DFT results

With r2SCAN meta-GGA, we obtain for SrYMgFeO6 [Pc] a volume of 11.1 Å3/atom.
Calculations on LiMgAlO3 [Imm2] with r2SCAN meta-GGA yield a volume of 8.3 Å3/atom.
Calculations on the (110) Ga2Te3 surface [Cc] with r2SCAN+rVV10 (remark: may be polar) yield an E_surf of 0.54 J m⁻².
Calculations on Pd3SnO8 [Pmn2_1] with Boltzmann equation in r2SCAN yield a wave-like tunneling fraction of the lattice thermal conductivity at 300 K from the Boltzmann transport equation with r2SCAN of 1.20 %, a max-to-min anisotropy ratio of the phonon thermal conductivity at 300 K from r²SCAN BTE calculations of 2.59, a lattice thermal conductivity along the least conductive direction at 300 K (BTE, r2SCAN) of 21.74 W/(m K), a mean phonon Γ/ω at 300 K (r2SCAN BTE) of 0.47 % and a r2SCAN BTE lattice thermal conductivity at 300 K, averaged over x, y and z of 35.83 W/(m K).
With HSE06+D3, we obtain for GaAsHBr [P3m1] a theoretical bandgap energy of 2.05 eV.
With r2SCAN meta-GGA, we obtain for Ti4Ge2N7 [R3m] a bulk modulus of 170 GPa.
With r2SCAN+rVV10, we obtain for Fe2HfGe [Fm-3m] a bulk modulus of 221 GPa.
With r2SCAN meta-GGA, we obtain for ScIr2Al [Fm-3m] an elastic shear modulus of 121 GPa and a tensile modulus of 305 GPa.